DFT results

ordered BaIn0.5Ga1.5Ge2 in P-4m2, neutral V_Ge defect (site 3 of 3), 30-site supercell, all Δμ = 0 relative to the elemental phases by r²SCAN => defect formation energy 1.06 eV
Ge2MoPt2Si in Pmc21, neutral V_Ge defect (next to 2 Ge, 1 Mo and 5 Pt), 24-atom supercell by HSE => density of states within about 0.4 eV of the Fermi level 0.225 states/eV per atom
Au3Ba2Ga4Pd in P-4m2, neutral V_Ba defect, 30-site supercell, all Δμ = 0 relative to the elemental phases by BEEF-vdW (remark: doubtful: it includes the strain energy of another functional's geometry) => defect formation energy 2.76 eV
Rh9Sc2W in P4/mmm by r2SCAN+SOC => density of states within about 0.4 eV of the Fermi level 0.819 states/eV per atom
Al9CoNi5 in R3 by optB88-vdW (remark: doubtful: it includes the strain energy of another functional's geometry) => energy of mixing from Co2Al3 and Ni2Al3 in the P-3m1 structure -5.912 meV/atom
alpha2-AlTi3(10-10) surface, film thickness 4.9 Å by MGGAC => work function 3.74 eV
AsCdGeP(010) surface in Cc, film thickness 12.4 Å by r²SCAN => ionization potential 5.40 eV
ordered Si0.5Ge0.5(100) surface in C2, 12.3 Å thick hydrogen-passivated film by TPSS => electron affinity 3.58 eV
orthorhombic AgCNS, Te_S defect, on 1 of 8 sublattice sites by GGA-PBEsol => substitution energy 0.79 eV
AuCoS2 in P63/mmc, (11-20) surface, 6.6 Å film by DFT-LDA (remark: doubtful: it includes the strain energy of another functional's geometry) => surface energy 1.24 J/m²
Ba4Ni in Fdd2, neutral V_Ni defect, 30-atom supercell by r2SCAN+rVV10 => density of states within about 0.4 eV of the Fermi level 1.032 states/eV per atom
ordered Hf2In0.5Ga0.5 in P4/mcc, neutral In_Ga defect, 24-atom supercell by HSE => density of states within about 0.4 eV of the Fermi level 0.736 states/eV per atom
W2RuCuAl4 in Pmm2, neutral Cu-on-W antisite (12-fold site), 32-atom cell by GGA-PBEsol => density of states within about 0.4 eV of the Fermi level 0.505 states/eV per atom
HfMn6Ta5(010) surface in Cmmm, film thickness 19.4 Å by r²SCAN => net moment 0.23 μB per atom
Y2IrGe, (010) film, about 8 Å thick (on the ordered crystal's own axes), with Co for the outermost Ir by GGA-PBEsol => work function 3.49 eV
Pb3O4 in Pbam, (100) surface, 6.8 Å film by HSE => ionization potential 6.75 eV
CaIn4Ir in Pmma by HSE => density of states within about 0.4 eV of the Fermi level 0.212 states/eV per atom
CTaZr(110) surface in C2/m, film thickness 12.1 Å by SG4 => work function 2.90 eV
Pb2CdSTe2 in P-3m1, (11-20) surface, 8.7 Å film by HSE => calculated smallest direct gap 1.878 eV
MgYAuAg in F-43m, (110) surface, 7.3 Å film by GGA-PBEsol => surface energy 1.07 J/m²
LaPt4Zn6 in P-6m2, Ag_Zn defect (11-fold site), on 1 of 18 sublattice sites by HSE (remark: doubtful: it includes the strain energy of another functional's geometry) => substitution energy 1.03 eV
Mn5Si3-type Nb5Si3, Hf_Nb defect (8-fold site), with 10% hafnium by r2SCAN-L => density of states within about 0.4 eV of the Fermi level 0.745 states/eV per atom
Ba5Ag in P4/mmm, Pt substituting for Ag, 1 in 4 by r²SCAN => lattice constant a 4.188 Å, lattice constant c 18.33 Å, mean distance from the doped site to its 8 nearest neighbours 3.408 Å, change in volume per atom -2.029 %
I2S2Zr, Se_I defect in a sheet, on 1 of 12 sublattice sites by r2SCAN+D3(BJ) => ionization potential 6.31 eV